Calculated properties

- BiSbTe3, free-standing 2D crystal, biaxially strained in plane by +1.5%: SevenNet-0 (machine-learned potential) (remark: without LO-TO splitting) maximum zone-center phonon frequency (no LO-TO splitting) 153 cm-1
- RbAlSiO4 in P63: DFT (PBE) a-axis length 5.338 Å, unit-cell parameter c 8.896 Å, density 3.094 g/cm^3, average nearest-neighbor distance 1.861 Å, shortest O–neighbor distance in the first coordination shell 1.637 Å, longest O–neighbour distance in the first coordination sphere 1.760 Å; vs lab value: RbAlSiO4 (Pna21): density = 3.14 g/cm³
- monoclinic tungsten trioxide in P21/c, No. 14: DFT (PBEsol) (remark: doubtful) electron effective mass 0.44 m_e; vs lab value: electron mass = 0.9 m_e (298 K, approximate value)
- Co2NBr in P3m1, No. 156, in the Co2NCl lattice: DFT (PBE) (remark: doubtful) average nearest-neighbor distance 1.950 Å, mean distance d_avg of the 4 nearest atoms from the Br site 2.446 Å
- Mn3GaN in Pm-3m, +5.4% shear strain between [110] and [001]: DFT (PBE) density of states within about 0.2 eV of the Fermi energy 0.727 states/eV per atom, spin polarization near the Fermi level -28.76 %, max. atomic spin moment ms 1.076 μB, energy difference ΔE with respect to the unstrained lattice 11.19 meV atom⁻¹, τ_shear 6.161 GPa; vs lab value: unstrained Mn3GaN (cubic, Pm-3m): ordered moment = 2.34 μB (for Mn, 4.2 K)
- TiTa3Co8 in P-4m2, No. 115: DFT (PBE) (remark: doubtful: it includes the strain energy of another functional's geometry) E_f -0.18 eV atom⁻¹
- HfCoRuSi2 in Cmme, No. 67: r2SCAN meta-GGA E_f -0.71 eV atom⁻¹
- GeCSi2O8 in P3, at 15 GPa: HSE06@PBE theoretical bandgap 6.54 eV
- 2H-aluminum phosphide: DFT (PBEsol) a-axis length 3.862 Å, unit-cell parameter c 6.340 Å, density 2.351 g/cm^3, average nearest-neighbor distance 2.367 Å, shortest P–neighbor distance in the first coordination shell 2.367 Å, longest P–neighbour distance in the first coordination sphere 2.376 Å; vs lab value: AlP (zincblende, F-43m): density = 2.42 g/cm³ (298 K)
- CsCl-type MgAu: r2SCAN meta-GGA C44 56.81 GPa
- Sc2GeSiO7 in Cm, No. 8: DFT (PBEsol) electron effective mass 2.40 m_e
- gallium(III) selenide in Cc, No. 9, in the Ga2S3 lattice: HSE06@PBE theoretical lowest direct bandgap 1.913 eV; vs lab value: unstrained Ga2Se3 (α, sphalerite, F-43m): smallest direct gap = 2.1 eV